Computed values

monoclinic Pb4O2SCl2 (C2/m) was studied in r2SCAN+rVV10, where its shortest Pb–O distance equals 2.24 Å, its shortest Pb–S distance equals 2.83 Å and its shortest Pb–Cl distance equals 3.05 Å.

MgPd6Ag5 (Cmmm) was studied in r2SCAN, where its shortest Mg–Pd distance equals 2.77 Å and its shortest Pd–Ag distance equals 2.78 Å.

monoclinic MgSiS3 (P21/m) was studied in r2SCAN+rVV10, where its shortest Si–S distance equals 2.06 Å and its shortest Mg–S distance equals 2.47 Å.

Within r2SCAN, monoclinic Y5ScP6 (C2/m) is found to have a shortest Sc–P distance of 2.75 Å and a shortest Y–P distance of 2.81 Å.

Within r2SCAN, hexagonal La6RuGe2 (P-62m) is found to have a shortest La–Ru distance of 2.95 Å and a shortest La–Ge distance of 3.17 Å.

Within r2SCAN, monoclinic Yb4Ni10Ga21 (C2/m) is found to have a shortest Ni–Ga distance of 2.34 Å and a shortest Yb–Ga distance of 2.85 Å.

monoclinic RbTlZn2Br6 (C2/c) was studied in r2SCAN+rVV10, where its shortest Zn–Br distance equals 2.35 Å, its shortest Tl–Br distance equals 3.29 Å and its shortest Rb–Br distance equals 3.51 Å.

Within r2SCAN, rhombohedral Ag7Hf6F31 (R-3) is found to have a shortest Hf–F distance of 2.05 Å, a shortest Ag–F distance of 2.44 Å and a d_NN(F–F) of 2.61 Å.

Within r2SCAN+rVV10, monoclinic SrTe2 (C2/c) is found to have a d_NN(Te–Te) of 2.85 Å and a shortest Sr–Te distance of 3.40 Å.

monoclinic Cs2SrV2O7 (C2/c) was studied in r2SCAN, where its shortest V–O distance equals 1.68 Å, its shortest Sr–O distance equals 2.50 Å and its shortest Cs–O distance equals 3.03 Å.

Within r2SCAN+rVV10, AgHgUBr6 (P-31c) is found to have a shortest Ag–Br distance of 2.83 Å, a shortest Hg–Br distance of 2.86 Å and a shortest U–Br distance of 2.88 Å.

monoclinic K4Ti4OBr12 (C2/m) was studied in r2SCAN+U+rVV10, where its shortest Ti–O distance equals 2.04 Å, its shortest Ti–Br distance equals 2.60 Å and its shortest K–Br distance equals 3.26 Å.